Computed values

With r2SCAN, we obtain for zircon-type hafnium(IV) silicate (under biaxial strain of +1% in the (001) plane) an energy relative to the unstrained cell of 2.734 meV/atom and a mean in-plane stress, positive in tension of 3.976 GPa.
With r2SCAN, we obtain for NaRhS2 (space group No. 164) (uniaxially strained by +1% along [11-20]) an energy relative to the unstrained cell of 0.751 meV/atom and a uniaxial stress, positive in tension of 1.347 GPa.
Calculations on K2YO6I (space group No. 225) (under biaxial strain of +2% in the (001) plane) with r2SCAN+rVV10 yield an energy relative to the unstrained cell of 9.377 meV/atom and a mean in-plane stress, positive in tension of 5.703 GPa.
Calculations on InAl2BN4 (space group No. 111) (under biaxial strain of +2% in the (001) plane) with r2SCAN yield an energy relative to the unstrained cell of 8.174 meV/atom and a mean in-plane stress, positive in tension of 6.396 GPa.
With Tersoff (force field), we obtain for wurtzite gallium mononitride (uniaxially strained by +2.4% along [1-100]) an energy relative to the unstrained cell of 5.308 meV/atom and a uniaxial stress, positive in tension of 6.295 GPa.
With r2SCAN, we obtain for CaGe2O5 (space group No. 2) (under biaxial strain of +1% in the (100) plane) an energy relative to the unstrained cell of 2.143 meV/atom and a mean in-plane stress, positive in tension of 2.987 GPa.
Calculations on BaSrMgB2S6 (space group No. 8) (under biaxial strain of -1% in the (100) plane) with r2SCAN yield an energy relative to the unstrained cell of 1.569 meV/atom and a mean in-plane stress, positive in tension of -1.165 GPa.
With r2SCAN+SOC, we obtain for BSi2As (space group No. 122) (ε_biax = +1% in the (100) plane, all other strains zero) an energy relative to the unstrained cell of 2.730 meV/atom and a mean in-plane stress, positive in tension of 2.640 GPa.
With r2SCAN+D3(BJ), we obtain for Sb2S2Se (space group R-3m) (-1.5% biaxial strain in the (0001) plane) (remark: doubtful) an energy relative to the unstrained cell of 3.879 meV/atom.
Calculations on K4H2ClBr (space group No. 10) (ε_biax = +3% in the (001) plane, all other strains zero) with r2SCAN yield an energy relative to the unstrained cell of 5.113 meV/atom and a mean in-plane stress, positive in tension of 0.902 GPa.
Calculations on Mg3SSe2 (space group Immm) (-1% biaxial strain in the (001) plane) with PET-OMat-S (machine-learned potential) yield an energy relative to the unstrained cell of 1.719 meV/atom and a mean in-plane stress, positive in tension of -1.415 GPa.
Calculations on tetragonal zircon BiVO4 (space group I41/amd) (+2.25% biaxial strain in the (001) plane, other dimensions held) with LDA yield an energy relative to the unstrained cell of 10.60 meV/atom and a mean in-plane stress, positive in tension of 5.329 GPa.
With SevenNet-l3i5 (machine-learned potential), we obtain for Mg2Cd4TeSSe4 (space group No. 12) (under biaxial strain of -2.25% in the (001) plane) an energy relative to the unstrained cell of 7.527 meV/atom and a mean in-plane stress, positive in tension of -2.356 GPa.
Calculations on MgCd3SeTe3 (space group No. 25) (uniaxially strained by -2% along [010]) with PET-MAD-S 1.6 (machine-learned potential) yield an energy relative to the unstrained cell of 1.677 meV/atom and a uniaxial stress, positive in tension of -0.826 GPa.
Calculations on rock-salt zinc monoxide (space group No. 225) (uniaxially strained by -1.5% along [001]) with PBEsol yield an energy relative to the unstrained cell of 1.179 meV/atom and a uniaxial stress, positive in tension of -2.322 GPa.
Calculations on GeSi2 (space group No. 74) (uniaxially strained by -1% along [010]) with LDA yield an energy relative to the unstrained cell of 1.007 meV/atom and a uniaxial stress, positive in tension of -1.570 GPa.
With r2SCAN, we obtain for beta-HgS (space group F-43m) (+0.5% uniaxial strain along [001]) an energy relative to the unstrained cell of 0.038 meV/atom and a uniaxial stress, positive in tension of 0.100 GPa.
With r2SCAN, we obtain for ScBiS3 (space group No. 161) (uniaxially strained by +1.6% along [1-100]) an energy relative to the unstrained cell of 1.207 meV/atom and a uniaxial stress, positive in tension of 1.006 GPa.
With LAK, we obtain for SrAl2C2 (space group No. 164) (under biaxial strain of +1% in the (0001) plane) an energy relative to the unstrained cell of 2.523 meV/atom and a mean in-plane stress, positive in tension of 2.893 GPa.
Calculations on Rb2SeCl4IBr (space group I4mm) (-1.2% biaxial strain in the (110) plane) with PBEsol yield an energy relative to the unstrained cell of 0.666 meV/atom and a mean in-plane stress, positive in tension of -0.302 GPa.
With PBEsol, we obtain for Mg2Cd3Te5 (space group No. 160) (ε_biax = -3% in the (10-10) plane, all other strains zero) an energy relative to the unstrained cell of 17.77 meV/atom and a mean in-plane stress, positive in tension of -2.975 GPa.
With PET-MAD-S 1.6 (machine-learned potential), we obtain for wurtzite InN (space group P63mc) (-2.4% uniaxial strain along [11-20]) an energy relative to the unstrained cell of 4.362 meV/atom and a uniaxial stress, positive in tension of -3.800 GPa.
Calculations on GaAl2N3 (space group P3m1) (-2% biaxial strain in the (0001) plane) with PBEsol yield an energy relative to the unstrained cell of 13.80 meV/atom and a mean in-plane stress, positive in tension of -10.19 GPa.
Calculations on Ag2TeI4 (space group No. 87) (under biaxial strain of -1.6% in the (100) plane) with PBEsol yield an energy relative to the unstrained cell of 1.649 meV/atom and a mean in-plane stress, positive in tension of -0.480 GPa.
Calculations on delafossite AgAlO2 (space group R-3m) (+1% biaxial strain in the (0001) plane) with PBEsol yield an energy relative to the unstrained cell of 2.172 meV/atom and a mean in-plane stress, positive in tension of 3.529 GPa.
With r2SCAN, we obtain for Cs2RbTlPd2S4 (space group Cm) (+3.38% shear strain between [001] and [010]) an energy relative to the unstrained cell of 2.273 meV/atom and a shear stress of 0.758 GPa.
With SCAN+rVV10, we obtain for TaIrGe (space group F-43m) (-2% biaxial strain in the (110) plane) an energy relative to the unstrained cell of 17.89 meV/atom and a mean in-plane stress, positive in tension of -8.780 GPa.
With r2SCAN, we obtain for K2GeBr4 (space group No. 12) (under biaxial strain of -0.5% in the (001) plane) an energy relative to the unstrained cell of 0.161 meV/atom and a mean in-plane stress, positive in tension of -0.160 GPa.
With r2SCAN, we obtain for HfZrO4 (hafnium zirconate) (space group No. 7) (under biaxial strain of +0.5% in the (001) plane) an energy relative to the unstrained cell of 0.796 meV/atom and a mean in-plane stress, positive in tension of 2.252 GPa.
Calculations on Ga2TeSe (space group No. 187) (uniaxially strained by +2.4% along [11-20]) with LDA yield an energy relative to the unstrained cell of 3.128 meV/atom and a uniaxial stress, positive in tension of 1.663 GPa.
Calculations on SnSi6C (space group P-42m) (-1.2% biaxial strain in the (001) plane) with PBEsol yield an energy relative to the unstrained cell of 2.699 meV/atom and a mean in-plane stress, positive in tension of -1.937 GPa.
With GFN1-xTB (tight binding), we obtain for 2H-gallium monophosphide (uniaxially strained by +0.8% along [11-20]) an energy relative to the unstrained cell of 0.464 meV/atom and a uniaxial stress, positive in tension of 0.826 GPa.